{"compound": "Ba-Pd-Sn compound BaPdSn", "space_group": "P213, #198", "system": "(001) face, 10.6 Å thick film", "method": "DFT (PBEsol)", "work function Φ [eV]": 3.33}
{"compound": "Mo2ReSSe5", "space_group": "Cm, #8", "system": "2D slab, layer count 2", "method": "r2SCAN+D3(BJ)", "work function Φ [eV]": 4.07}
{"compound": "Cu-Zn-Al compound Cu4ZnAl", "space_group": "C2/m, #12", "system": "(010) face, 3.5 Å thick film", "method": "DFT (r2SCAN)", "work function Φ [eV]": 4.47}
{"compound": "La6CSb2 (111) surface", "space_group": "Fm-3m, #225", "system": "5.8 Å thick film", "method": "DFT (r2SCAN)", "work function Φ [eV]": 2.76}
{"compound": "Au-Sn compound Au8Sn", "space_group": "I4/mmm, #139", "system": "(110) face, 12.5 Å thick film", "method": "hybrid DFT (HSE06)", "work function Φ [eV]": 4.86}
{"compound": "Sr5CaZn6", "space_group": "Cmmm", "system": "(010) surface, 8.0 Å film", "method": "AM05", "work function Φ [eV]": 1.29}
{"compound": "La-Pd-Ga compound La2PdGa", "space_group": "P4/mmm, #123", "system": "(110) face, 12.9 Å thick film", "method": "DFT (PBEsol)", "work function Φ [eV]": 2.84}
{"compound": "Ti-Co-Al compound Ti4CoAl3", "space_group": "Cm, #8", "system": "(010) face, 6.0 Å thick film", "method": "DFT (r2SCAN)", "remark": "doubtful: the cells may differ in a second way, such as a distortion that only some of them made, so their differences needn't come from the stated change", "work function Φ [eV]": 3.92}
{"compound": "Sr6Pt2Pd", "system": "(10-10) film, about 13 Å thick (on the ordered crystal's own axes), with Cu for the outermost Pt", "method": "DFT (r2SCAN)", "work function Φ [eV]": 2.68}
{"compound": "Sc6AsS5 (010) surface", "space_group": "C2/m, #12", "system": "16.5 Å thick film", "method": "BEEF-vdW", "work function Φ [eV]": 3.24}
{"compound": "Pd2In3", "system": "(100) film, about 11 Å thick, with Sn for the outermost In", "method": "hybrid DFT (HSE06)", "work function Φ [eV]": 4.58}
{"compound": "Hf-Ti-Ga compound Hf2TiGa2", "space_group": "P4/mbm, #127", "system": "(100) face, 10.4 Å thick film", "method": "DFT (PBEsol)", "work function Φ [eV]": 3.99}
{"compound": "LaIrAs2 (lanthanum iridium arsenide)", "space_group": "R-3m, #166", "system": "(11-20) face, 4.1 Å thick film", "method": "r2SCAN+SOC", "work function Φ [eV]": 3.62}
{"compound": "Hf2NiP", "space_group": "P21/m", "system": "(010) surface, 5.3 Å film", "method": "DFT-LDA", "work function Φ [eV]": 3.58}
{"compound": "Sc6Rh5Ge (scandium rhodium germanide)", "space_group": "Immm, #71", "system": "(001) face, 6.8 Å thick film", "method": "DFT (PBEsol)", "work function Φ [eV]": 3.97}
{"compound": "La2Cu2GeSn (11-20) surface", "space_group": "P-6m2, #187", "system": "8.8 Å thick film", "method": "DFT-LDA", "work function Φ [eV]": 3.78}
{"compound": "Mo4GaGeC2", "space_group": "P-6m2", "system": "(11-20) surface, 4.6 Å film", "method": "r2SCAN+SOC", "work function Φ [eV]": 4.13}
{"compound": "WSnS2Te2", "space_group": "Cm", "system": "sheet, 1 layer", "method": "rVV10", "remark": "doubtful", "work function Φ [eV]": 5.30}
{"compound": "LiAuP2", "space_group": "C2/m", "system": "(010) surface, 8.0 Å film", "method": "DFT (r2SCAN)", "work function Φ [eV]": 4.89}
{"compound": "IrCuZnGa", "system": "(100) film, about 10 Å thick", "method": "hybrid DFT (HSE06)", "work function Φ [eV]": 4.46}
{"compound": "WN2 (tungsten nitride)", "space_group": "P6422, #181", "system": "(11-20) face, 6.8 Å thick film", "method": "r2SCAN+D3(BJ)", "work function Φ [eV]": 5.19}
{"compound": "Ti6PtGe2", "space_group": "P-62m", "system": "(10-10) surface, 12.4 Å film", "method": "hybrid DFT (HSE06)", "work function Φ [eV]": 4.15}
{"compound": "Pd-Au-Sn compound Pd3AuSn6", "space_group": "R-3m, #166", "system": "(11-20) face, 8.8 Å thick film", "method": "hybrid DFT (HSE06)", "work function Φ [eV]": 4.49}
{"compound": "Fe-Pt compound FePt3", "space_group": "I4/mmm, #139", "system": "(100) face, 5.8 Å thick film", "method": "DFT (PBEsol)", "work function Φ [eV]": 5.29}
{"compound": "TaCoNiSi3", "space_group": "R3m", "system": "(11-20) surface, 3.9 Å film", "method": "hybrid DFT (HSE06)", "work function Φ [eV]": 4.46}
{"compound": "Sc-Ga-Al compound ScGaAl", "space_group": "Pnma, #62", "system": "(010) face, 8.1 Å thick film", "method": "DFT-LDA", "work function Φ [eV]": 4.34}
{"compound": "BaWFeP2 (barium tungsten iron phosphide)", "space_group": "I-4m2, #119", "system": "(100) face, 5.8 Å thick film", "method": "DFT (r2SCAN)", "remark": "doubtful", "work function Φ [eV]": 3.50}
{"compound": "Pd6ZnSi (palladium zinc silicide)", "space_group": "I4/mmm, #139", "system": "(100) face, 10.1 Å thick film", "method": "rev-vdW-DF2", "work function Φ [eV]": 5.00}
{"compound": "Ta-Ni-Ga compound TaNi4Ga", "space_group": "C2/m, #12", "system": "(010) face, 3.9 Å thick film", "method": "HSEsol", "work function Φ [eV]": 4.79}
{"compound": "ScHfTe4 (scandium hafnium telluride)", "space_group": "P2/m, #10", "system": "2D slab, 1L nanosheet", "method": "DFT (r2SCAN)", "work function Φ [eV]": 5.76}
{"compound": "W2ReS4Se2", "space_group": "Cm, #8", "system": "2D slab, 1L nanosheet", "method": "SG4", "remark": "doubtful", "work function Φ [eV]": 3.92}
{"compound": "Mo-Al compound Mo5Al3", "space_group": "I4/mcm, #140", "system": "(001) face, 11.1 Å thick film", "method": "hybrid DFT (HSE06)", "work function Φ [eV]": 4.42}